[r2SCAN meta-GGA] (110) cubic boron nitride surface, 3.8 Å thin film: surface energy γ = 3.22 J m-2
[PET-MAD-S 1.6 (machine-learned potential)] InGaAlP3 [P3m1], (11-20) surface, 7.9 Å film: surface energy γ = 0.80 J m-2
[MACE-MPA-0 (machine-learned potential)] TiWN2 (titanium tungsten nitride) [No. 187], (11-20) surface plane, 7.1 Å thin film: surface energy γ = 2.08 J m-2
[GGA-PBE] nickel monosilicide (NiSi) [No. 59], (001) surface plane, 4.7 Å thin film (remark: doubtful: it includes the strain energy of another functional's geometry): surface energy γ = 1.67 J m-2
[r2SCAN meta-GGA] (11-20) W2TiCN2 surface [No. 187], 5.7 Å thin film: surface energy γ = 3.49 J m-2
[GGA-PBEsol] (110) CsCl-type CoBe surface, 7.3 Å thin film: surface energy γ = 3.07 J m-2
[GGA-PBEsol] MgGaN (magnesium gallium nitride) [No. 129], (100) surface plane, 4.8 Å thin film: surface energy γ = 1.59 J m-2
[PET-OMAD-S (machine-learned potential)] SnGeSTe [R3m], (11-20) surface, 6.2 Å film: surface energy γ = 0.46 J m-2
[GGA-PBEsol] (11-20) BAlAsBi surface [No. 160], 3.9 Å thin film: surface energy γ = 0.64 J m-2
[r2SCAN meta-GGA] (100) AgO4I surface [No. 121], 13.0 Å thin film (remark: doubtful: it includes the strain energy of another functional's geometry): surface energy γ = 0.20 J m-2
[GGA-PBEsol] (100) IrPtGeSi surface [No. 31], 7.2 Å thin film: surface energy γ = 1.92 J m-2
[GGA-PBE] Ge3C [R3m], (11-20) surface, 7.3 Å film: surface energy γ = 0.56 J m-2